First-principles data

We ran DFT (r2SCAN) on Y2CrS4 in Pca21 and found that its formation energy is -1.95 eV per atom.

We ran r2SCAN+U on TlZnVF6 in Imma and found that its formation energy is -2.74 eV per atom.

We ran DFT (r2SCAN) on orthorhombic scandium copper sulfide Sc4CuS2 in Cmcm and found that its formation energy is -1.29 eV per atom.

We ran r2SCAN+rVV10 on triclinic francium sulfide FrS3 in P-1 and found that its formation energy is -0.65 eV per atom.